According to HSE06, aluminum substituting for gallium (5-fold site) in Sr-In-Ga compound SrIn$_{4}$Ga$_{3}$ (space group P4/mmm) (1-in-12 replacement) has a DOS near E$_{F}$ (about ±0.4 eV) of 0.296 states/eV per atom.
According to PBEsol, a neutral vacancy on the nickel sublattice (next to 8 Al and 4 Ni) in Ti-Pt-Ni-Al compound TiPtNi$_{3}$Al$_{5}$ (space group P1) (supercell size: 30 atoms) has a DOS near E$_{F}$ (about ±0.4 eV) of 0.497 states/eV per atom.
According to r2SCAN, the Sc-Cu-Sn compound Sc$_{3}$Cu$_{4}$Sn$_{2}$ (space group P31m) has a DOS near E$_{F}$ (about ±0.4 eV) of 0.543 states/eV per atom.
At the SCAN+rVV10 level, MgTiNi (space group P4/nmm) shows a DOS near E$_{F}$ (about ±0.4 eV) of 0.803 states/eV per atom.
At the r2SCAN level, Sr substituting for Ba in Ba4Fe3PbO12 (space group Im-3m) (1 in 8) shows a DOS near E$_{F}$ (about ±0.4 eV) of 0.104 states/eV per atom, a net spin magnetization integrated over the cell of 23.97 μB and a largest single-site spin moment (m$_{max}$) of 3.335 μB.
According to rMS-RPBEl, a neutral cobalt antisite on the hafnium site in Hf-Rh-Co compound HfRh$_{2}$Co (space group P4/mmm) (supercell size: 32 atoms) has a DOS near E$_{F}$ (about ±0.4 eV) of 0.784 states/eV per atom, a spin polarization P close to the Fermi level of -23.47 %, a net spin magnetization integrated over the cell of 22.6 μB and a largest single-site spin moment (m$_{max}$) of 2.174 μB.
According to LDA, Li substituting for Al in A15 Nb3Al (space group Pm-3n) (25% Li) has a DOS near E$_{F}$ (about ±0.4 eV) of 1.242 states/eV per atom.
At the HISS level, Cd substituting for Ag in Ta8Ag (space group I4/mmm) (1 in 5) shows a DOS near E$_{F}$ (about ±0.4 eV) of 0.657 states/eV per atom.
At the r2SCAN level, strontium gold bismuth antimonide (Sr$_{4}$Au$_{4}$BiSb) (space group P4/m) shows a DOS near E$_{F}$ (about ±0.4 eV) of 0.478 states/eV per atom and a ΔE$_{mix}$ vs. P4/mbm Sr$_{2}$Au$_{2}$Bi and P4/mbm Sr$_{2}$Au$_{2}$Sb of 1.994 meV per atom.
At the PBEsol level, hafnium tantalum tin selenide (Hf$_{2}$TaSn$_{2}$Se$_{10}$) (space group C2/m) shows a DOS near E$_{F}$ (about ±0.4 eV) of 0.235 states/eV per atom.
At the PBEsol level, neutral interstitial nitrogen in Pd-Al compound PdAl$_{5}$ (space group I4/mcm) (supercell size: 48 atoms) shows a DOS near E$_{F}$ (about ±0.4 eV) of 0.272 states/eV per atom.
At the AM05 level, Ruddlesden-Popper Sr$_{3}$Fe$_{2}$O$_{6}$ (space group I4/mmm) (remark: not the ground state) shows a DOS near E$_{F}$ (about ±0.4 eV) of 0.426 states/eV per atom, a spin polarization P close to the Fermi level of -69.14 % and a largest single-site spin moment (m$_{max}$) of 3.400 μB.
According to HISS, 4H-NbSe$_{2}$ has a DOS near E$_{F}$ (about ±0.4 eV) of 0.605 states/eV per atom.
According to r2SCAN, Zn substituting for Co (next to 4 Al and 4 Hf) in HfCo3Al2 (space group P-3m1) (1 in 18) (remark: doubtful) has a DOS near E$_{F}$ (about ±0.4 eV) of 0.361 states/eV per atom, a spin polarization P close to the Fermi level of 30.20 %, a net spin magnetization integrated over the cell of 6.229 μB and a largest single-site spin moment (m$_{max}$) of 1.091 μB.
At the PBEsol level, arsenic substituting for phosphorus in a sheet of AgP$_{2}$F$_{12}$ (1-in-6 replacement) (remark: doubtful: the average over energy may be far from the value at the Fermi level itself, and can even change the other way) shows a DOS near E$_{F}$ (about ±0.4 eV) of 0.185 states/eV per atom.
At the LDA level, scandium substituting for titanium in Ti-Ir-Rh-In compound TiIrRhIn (space group I$\bar{4}$m2) (1-in-8 replacement) shows a DOS near E$_{F}$ (about ±0.4 eV) of 0.344 states/eV per atom.
According to PBEsol, MnFe2Co2 (space group P-1) has a DOS near E$_{F}$ (about ±0.4 eV) of 1.117 states/eV per atom, a spin polarization P close to the Fermi level of 5.46 %, a largest single-site spin moment (m$_{max}$) of 2.491 μB and a ΔE$_{mix}$ vs. C2/m MnFe$_{4}$ and C2/m MnCo$_{4}$ of -14.74 meV per atom.
At the PBEsol level, lanthanum substituting for scandium (8-fold site) in Sc-Ir-Pt-Zn compound Sc$_{4}$IrPt$_{2}$Zn (space group R$\bar{3}$m) (1-in-16 replacement) shows a DOS near E$_{F}$ (about ±0.4 eV) of 0.611 states/eV per atom.
According to PBEsol, the Sr-Au-Ga compound SrAu$_{3}$Ga$_{2}$ (space group P6/mmm) (remark: doubtful) has a DOS near E$_{F}$ (about ±0.4 eV) of 0.425 states/eV per atom.
At the PBEsol level, Cs substituting for Ba in BaSi2 (space group P6/mmm) (6.25% Cs) shows a DOS near E$_{F}$ (about ±0.4 eV) of 0.513 states/eV per atom.
At the HSE06 level, strontium substituting for lanthanum in La-Rh compound La$_{4}$Rh (space group I4$_{1}$/amd) (1-in-24 replacement) shows a DOS near E$_{F}$ (about ±0.4 eV) of 0.924 states/eV per atom.
At the vdW-DF-C09 level, TaTiCo3Ru3 (space group Pm) shows a DOS near E$_{F}$ (about ±0.4 eV) of 1.247 states/eV per atom.
At the HSEsol level, a neutral lanthanum antisite on the gold site in La-Rh-Au compound La$_{3}$Rh$_{7}$Au$_{2}$ (space group C2/m) (supercell size: 36 atoms) shows a DOS near E$_{F}$ (about ±0.4 eV) of 0.468 states/eV per atom.
At the LDA level, scandium substituting for tantalum in Cu3Au-type TaIr$_{3}$ (1-in-8 replacement) shows a DOS near E$_{F}$ (about ±0.4 eV) of 0.494 states/eV per atom.